The reaction Al-O + H2O → Al-OH + H-O of one molecule with one Al-O bond in amorphous Al2SiO5 (at one 1.81 Å bond picked as typical, with the attacked Al bonded to 4 O, and the leaving O to 3 Al at angles of 110° and 115° to the bond) was studied in r2SCAN+rVV10 (remark: barely checked against measurements; a learned potential made the glass; other bonds change too; probably about 0.2 eV too low, to judge by coupled cluster on molecules; the search is unsure in glasses with a metal; the attacked bond doesn't fully break), where its transition-state energy (relative to the free gas and the empty glass) equals 1.58 eV.
The reaction Hf(NEtMe)4 → C12H31HfN4* + H* (by C-H scission; Hf(NEtMe)4 = tetrakis(ethylmethylamido)hafnium) at a full inhibitor layer of 3-hexyne (bound by hexyne → C6H9* + ½ H2; 2.7 per nm²) on clean Cu(111) surface (1.48 nm² of surface per supercell) was studied in r2SCAN+rVV10 (remark: not checked against measurements; an unconfirmed saddle; the inhibitors move aside, over an unknown barrier), where its transition-state energy (relative to the separated reactants) equals 0.77 eV, its activation barrier (from the adsorbed state) equals 1.58 eV and its shift of the transition-state energy by the inhibitor (inhibited less uninhibited surface, each at its best site) equals 2.10 eV.
The reaction [C4H11N]* + MoCl5 → [C4H11N]·MoCl5 at a full inhibitor layer of butylamine (bound by BuNH2 → C4H11N*; 1.7 per nm²) on amorphous Si3N4 with 4.3 NH2 and 4.3 NH per nm² (1.16 nm² cell) was studied in HSE06-D3(BJ)//r2SCAN+rVV10 (remark: not checked against measurements; an unconfirmed saddle; its edge-sharing tetrahedra may be unusually reactive; its electronic state is in doubt; one patch of a glass that a learned potential made; the slab has a lower form), where its transition-state energy (relative to the separated reactants) equals -0.82 eV and its activation barrier (from the adsorbed state) equals 1.86 eV.
The reaction [C4H10O3P]H* + HfCl4 → [C4H10O3P]HfCl3* + HCl at a full inhibitor layer of butylphosphonic acid (bound by BuPO3H2 + OH* → PC4H10O3* + H2O; 3.4 per nm²), less one molecule per cell, on amorphous TiO2 with 4.1 OH per nm² (1.46 nm² cell) was studied in ωB97M-V//r2SCAN+rVV10 (remark: not checked against measurements; an unconfirmed saddle; one patch of a glass that a learned potential made; the reference layer relaxed to a lower form), where its transition-state energy (relative to the separated reactants) equals -0.72 eV and its activation barrier (from the adsorbed state) equals 0.74 eV.